With r²SCAN on HSE06 geometries, we obtain for the (S_O + Cu_Zn) complex in wurtzite ZnO (charge 0, spin 1/2, about Cs symmetry, nucleus: Zn with 3 O at 1.96 Å and 1 S at 2.25 Å, 3.66 Å from the atom with the most spin, mean of 2 alike) (remark: the isotropic part lacks core polarization) an isotropic hyperfine coupling constant of ⁶⁷Zn of -3.40 MHz and a ⁶⁷Zn anisotropic hyperfine constant b (A∥ = a + 2b) of -0.34 MHz.